monoclinic YPt<sub>3</sub>P in Pm, No. 6, Se dopant on a P site (SeP), substitution level 1/6 | MS-B86bl (remark: doubtful: it includes the strain energy of another functional's geometry) | substitution energy 1.90 eV
cubic Hf<sub>3</sub>N<sub>4</sub> in I-43d, No. 220, Lu dopant on a Hf site (LuHf), substitution level 1/24 | SOGGA11 | substitution energy 2.16 eV
cubic perovskite CsCdF3 in Pm-3m, Al substituting for Cd, 1 in 7 | BEEF-vdW (remark: doubtful: it includes the strain energy of another functional's geometry) | substitution energy -3.02 eV
monoclinic Pd<sub>4</sub>GeSi<sub>3</sub> in Pm, No. 6, Sn dopant on a Si site (SnSi) (site 3 of 3), substitution level 1/12 | PET-OMat-S (machine-learned potential) | substitution energy 0.19 eV
tetragonal Ti<sub>3</sub>Ru in P4/mmm, No. 123, Hf dopant on a Ti site (HfTi) (14-fold site), substitution level 1/24 | hybrid DFT (HSE06) | substitution energy 0.21 eV
tetragonal MnCoPdNi in P4<sub>2</sub>/mmc, No. 131, Au dopant on a Co site (AuCo), substitution level 1/8 | BEEF-vdW (remark: doubtful: it includes the strain energy of another functional's geometry) | substitution energy -0.25 eV
CaMg5As4 in P-3m1, Al substituting for Mg (site 1 of 3), 1 in 35 | hybrid DFT (HSE06) (remark: doubtful: it includes the strain energy of another functional's geometry) | substitution energy 1.98 eV
Cs2AgNbS4 in P-1, Pb substituting for Ag, 1 in 4 | hybrid DFT (HSE06) | substitution energy 1.46 eV
orthorhombic Cu<sub>2</sub>CdSnSe<sub>2</sub>Te<sub>2</sub> in Fmm2, No. 42, Zn dopant on a Cu site (ZnCu), substitution level 1/8 | optB88-vdW (remark: doubtful: it includes the strain energy of another functional's geometry) | substitution energy -0.47 eV
Y7Ga3N2 in P2/m, In substituting for Ga (12-fold site), 1 in 6 | DFT (r2SCAN) | substitution energy -0.20 eV
MoRu3Si2 in P4/mmm, Co substituting for Ru (13-fold site), 1 in 12 | DFT (r2SCAN) | substitution energy 0.62 eV
rhombohedral AgInSe<sub>2</sub> in R-3m, No. 166, As dopant on an Ag site (AsAg), substitution level 1/13 | MS-B86bl (remark: doubtful: it includes the strain energy of another functional's geometry) | substitution energy -0.07 eV